| Crystal | System | Theory | Remark | Result |
|---|---|---|---|---|
| Al(C2H5)3 adsorbed on Al-terminated γ-TiAl(110) precovered with 6.6 C2H5 per nm² | 1.37 nm² cell | rev-vdW-DF2 | this method missed its lab check on clean surfaces; the surface itself rearranges; an adsorbed state may be short-lived; may include a further rebuilding of the surface | adsorption energy, with more negative values meaning stronger binding -0.66 eV |
| 2H-MoSe2 | Mn_Mo, atoms exchanged with reservoirs of the pure elements | DFT-HSE06 | a hybrid suits this metal reservoir poorly; not checked against measurements | formation energy (EF = Eg/2) 1.94 eV; favoured charge state with the Fermi energy at the middle of the band gap 0.00 e; E_f(q = +1, EF = E_VBM) 1.63 eV; E_f(q = 0, EF = E_VBM) 1.94 eV; E_f(q = -1, EF = E_VBM) 2.72 eV; E_f(q = -3, EF = E_VBM) 5.02 eV |
| SiO2 layer on the (1-100) surface of GaN | Ga atom (bonded to 1 O at 1.81 Å and 3 N at 1.85 to 2.00 Å; 1.8 Å from the defect's centre; 0.8 Å into the GaN from the interface) at an N dangling bond (backed by three Ga) (charge -1; 0.8 Å into the GaN from the interface) in a stack | HSE06 ΔSCF | atoms' shifts narrowly missed their lab check; one small model of the interface | Ga 2p CLS vs. the mean BE in the defect-free GaN interior -1.10 eV |
| Zn_Al near the a-Al2O3/a-InGaZn4O7 interface | distance to interface 2 = 1.9 Å, in a-Al2O3, O coordination number 5 | TASK | one site in one model; one charge is only metastable; the glass itself may hold the carrier; involves a charge at which the stack's own anions bond to each other; not converged with the cell's size; the same calculation in HSE06 missed its lab check | (+1/0) charge transition level above the VBM of amorphous InGaZn4O7 -0.26 eV; (+1/-1) charge transition level above the VBM of amorphous InGaZn4O7 -0.25 eV |